crystal; symmetry; theory; result
AgAuF₅; C2/c, #15; r2SCAN+rVV10; "computed smallest direct gap 0.82 eV; computed E_g (with SOC) 0.71 eV"
GeNb₂Se₆; C2/m, #12; r2SCAN+rVV10; "electric field gradient (EFG) V_zz at germanium nuclei 1.93 ×10²¹ V/m²; asymmetry parameter η of the Ge EFG tensor 0.29; magnitude of C_Q(Ge) 9.14 MHz; frequency of the uppermost Ge NQR line 1.51 MHz; electric field gradient (EFG) V_zz at niobium nuclei -4.38 ×10²¹ V/m²; asymmetry parameter η of the Nb EFG tensor 0.68"